We ran ωB97X-D3(BJ) on the gas-phase oxidative addition Ru(chd)(CO)2 + HF → RuH(chd)F(CO)2 (chd: 1,3-cyclohexadiene) and found that its Hirshfeld charge on the Ru in the first reactant is 0.30 e, its F-H distance (reacting bond in the second reactant) is 0.93 Å, its F-H Mayer bond order (reacting bond in the second reactant) is 0.97 and its Hirshfeld charge on the F in the second reactant is -0.22 e.